Computed values

ordered Hf₀.₅Zr₀.₅O₂ (No. 7), La(Hf)–Hᵢ pair, polar orthorhombic phase, Hf and Zr in alternate (001) planes, charge +1, spin 1/2, about C1 symmetry, nucleus: H with 1 O at 0.98 Å, 1 Zr at 2.41 Å, 1 Hf at 2.47 Å and 1 La at 2.92 Å, part of the defect, 5.01 Å from the atom with the most spin by DD-PBE0 on HSE06 geometries (remark: a lower, rearranged state exists) => isotropic ¹H hyperfine coupling a 0.02 MHz, axial ¹H hyperfine coupling b (A∥ = a + 2b) 0.47 MHz, net spin on the atom (in its Voronoi cell) 0.000 electrons
monoclinic ZrO₂ (No. 14), Y(Zr)–Hᵢ pair, charge +1, spin 1/2, about C1 symmetry, nucleus: H with 1 O at 0.98 Å and 1 Zr at 2.35 Å, part of the defect, 2.93 Å from the atom with the most spin by HSE06 (remark: a lower, rearranged state exists) => isotropic ¹H hyperfine coupling a -0.29 MHz, axial ¹H hyperfine coupling b (A∥ = a + 2b) 1.94 MHz, net spin on the atom (in its Voronoi cell) -0.001 electrons
h-BN (P63/mmc), N on B's site next to interstitial H, at the measured lattice, charge -2, spin 1/2, about C1 symmetry, nucleus: H with 1 N at 1.05 Å, part of the defect, 2.74 Å from the atom with the most spin by HSE06 => isotropic ¹H hyperfine coupling a -1.97 MHz, axial ¹H hyperfine coupling b (A∥ = a + 2b) 7.68 MHz, net spin on the atom (in its Voronoi cell) 0.019 electrons, net s spin on the atom (in its PAW sphere) -0.001 electrons, net p spin on the atom (in its PAW sphere) 0.001 electrons
polar orthorhombic HfO₂ (No. 29), N(O)–Hᵢ pair, charge +1, spin 1/2, on the O site with 3 Hf at a mean 2.10 Å, about C1 symmetry, nucleus: H with 1 N at 1.02 Å and 1 Hf at 2.56 Å, part of the defect, 1.02 Å from the atom with the most spin by HSE06 (remark: this charge is never the stable one; the electron may be partly the host's own) => isotropic ¹H hyperfine coupling a -32.4 MHz, axial ¹H hyperfine coupling b (A∥ = a + 2b) 23.5 MHz, net spin on the atom (in its Voronoi cell) 0.032 electrons, net s spin on the atom (in its PAW sphere) -0.008 electrons, net p spin on the atom (in its PAW sphere) 0.006 electrons
C-type Y₂O₃, N(O)–Hᵢ pair, charge -1, spin 1/2, about C1 symmetry, nucleus: H with 1 N at 1.03 Å and 3 Y at 2.37 to 2.53 Å, part of the defect, 2.53 Å from the atom with the most spin by DD-PBE0 on HSE06 geometries (remark: this charge is never the stable one) => isotropic ¹H hyperfine coupling a -0.39 MHz, axial ¹H hyperfine coupling b (A∥ = a + 2b) 0.90 MHz, net spin on the atom (in its Voronoi cell) 0.002 electrons